Simulation summary

| Compound | Case | Theory | Remark | Result |
|---|---|---|---|---|
| amorphous gallium-zinc oxide (1:5 Ga:Zn) | Zn atom (bonded to 4 O; 3.90 Å from the defect) at an O vacancy with one H 2.4 Å away (charge -1; as H on metal; the missing O was bonded to 4 Zn; the metals nearest to the vacant site are Zn at 1.6 Å, Zn at 1.6 Å, Zn at 1.8 Å, Zn at 2.3 Å and Zn at 3.2 Å) | r2SCAN | such values missed their lab check; a learned potential made the glass; the structure isn't a minimum in HSE06; it may ionize in a larger cell; metals trap two of the electrons, and in HSE06 such forms are almost never as stable as charge +1 | nuclear quadrupole coupling constant C_Q of ⁶⁷Zn -14.2 MHz; EFG tensor asymmetry 0.73 |
| amorphous In-Zn oxide (In:Zn = 1:3) | Zn atom (bonded to 4 O at 1.94 to 2.03 Å), defect-free, quenched sample 7 | HSE06 on r2SCAN geometries | such values missed their lab check; a learned potential made the glass | nuclear quadrupole coupling constant C_Q of ⁶⁷Zn -11.0 MHz |